r2SCAN meta-GGA run on La8AuIn2 [C2/m] finished: bulk modulus = 39 GPa
r2SCAN meta-GGA run on Fr3H5Pd [P4/mbm] finished: bulk modulus = 13 GPa